First-principles data

We ran r²SCAN on HSE06 geometries on a Nb<sub>Hf</sub>-Lu<sub>Hf</sub> pair in monoclinic HfO<sub>2</sub> [P2<sub>1</sub>/c] (charge +1, spin 1/2, about C1 symmetry, nucleus: Nb with 7 O at 1.89 to 2.25 Å, part of the defect, 3.7 Å from the atom with the most spin) and found that its net spin on the atom (in its Voronoi cell) is -0.003 electrons.